Calculated properties

vdW-DF run on CoPd in No. 51, +3% (001) biaxial strain finished: electronic density of states near the Fermi level (within about 0.2 eV) = 1.197 states/eV per atom, average Fermi velocity = 2.491 10⁵ m/s, spin polarization around the Fermi energy = -79.05 %, maximum local spin moment = 1.890 μB [experimental value: unstrained CoPd (phase not stated): ordered moment = 1.97 μB (for Co, neutron diffraction)]